First-principles data

We ran r2SCAN on NaCuHfSeS2 [Cmcm] and found that its mean electron effective mass is 0.69 m_e.